Computed values

According to DFT (PBEsol), intermetallic TaRh2Zn (I4/mmm) has a cell volume per atom of 14.3 Å³ per atom.
According to hybrid DFT (HSE06), SrMg5TeSe5 (P1) has a mean Se–neighbor distance (6 nearest neighbors) of 2.831 Å.